Simulation summary

Q: What does PBEsol give for lanthanum yttriate in P3̄m1, no. 164 (+1% uniaxial strain parallel to [0001]) (remark: without LO-TO splitting)?
A: The highest Γ-point phonon frequency is 538 cm-1.

Task: estimate the r2SCAN+D3(BJ) result for KNa₅H₄F₂ in Cm, no. 8 (remark: doubtful: it includes the strain energy of another functional's geometry).
Answer: formation energy per atom -1.2 eV/atom

Task: estimate the mBEEF result for Sr₂TiPbO₆ in Fm3̄m, no. 225.
Answer: harmonic average of the effective mass of holes over crystal directions 1.247 m₀

Q: What does PBEsol give for AgCuZn2 in P4/mmm?
A: The direction-averaged ρλ is 8.052 10⁻¹⁶ Ω m², the basal-plane ρλ is 7.694 10⁻¹⁶ Ω m², the ρλ along the c-axis is 8.877 10⁻¹⁶ Ω m² and the ν_VRH is 0.375.

Q: What does rVV10 give for Sb₄AsPS₄ in Cm, no. 8?
A: The polycrystalline shear modulus in the Voigt-Reuss-Hill approximation is 19.60 GPa, the VRH Young's modulus is 49.30 GPa, the max. Γ phonon freq. (computed cell) is 330.3 cm-1, the mixing enthalpy with respect to C2/m Sb₂AsS₂ and C2/m Sb₂PS₂ is 4.097 meV/atom and the ν_VRH is 0.258.

Task: estimate the r2SCAN result for tantalum disilicide in Fddd, no. 70 (shear strain of +6.75% between the [100] and [001] directions).
Answer: lowest optical phonon frequency at Γ (imaginary shown as negative) 144.4 cm-1

Task: estimate the PBEsol result for KNbS₂ in P6̄m2, no. 187.
Answer: static relative permittivity 12

Q: What does DD-r2SCANH give for FrInO₂ in I4̄2d, no. 122 (-1% uniaxial strain parallel to [100])?
A: The calculated lowest direct bandgap is 4.321 eV.

Q: What does PET-OMat-S (machine-learned potential) give for Fe₈Al in I4/mmm, no. 139?
A: The lowest optical phonon frequency at Γ (imaginary shown as negative) is 127.1 cm-1.

Q: What does PET-MAD-S 1.6 (machine-learned potential) give for WNb₂Al₉ in Fmmm, no. 69?
A: The K_0 is 134 GPa.

Task: estimate the r2SCAN result for Zn₃WN₄ in I4̄2m, no. 121.
Answer: volume per atom 12 Å³ per atom

Q: What does r2SCAN give for YZnIn2 in C2/m?
A: The D(E) averaged from about 0.4 eV below to about 0.4 eV above E_F is 0.327 states/eV per atom.

Task: estimate the PBEsol result for ZrSnO₄ in P2₁/c, no. 14 (remark: doubtful: two programs disagree under PBEsol).
Answer: volume per atom 13 Å³ per atom

Q: What does SCAN give for TiCo2Ge in Fm-3m (+2% biaxial strain in the (110) plane)?
A: The calculated E_g is 0.0 eV.

Q: What does r2SCAN give for PtIr₂Cu₃ in P6̄m2, no. 187?
A: The formation energy per atom is 0.0 eV/atom.

Task: estimate the r2SCAN result for Sn6STe5 in P-3m1.
Answer: a-axis lattice constant 4.440 Å, lattice constant c 21.72 Å, density 6.189 g cm⁻³, ⟨d_NN⟩ 3.121 Å, shortest Te nearest-neighbour distance 3.171 Å and maximum first-shell Te–neighbour separation r_max 3.178 Å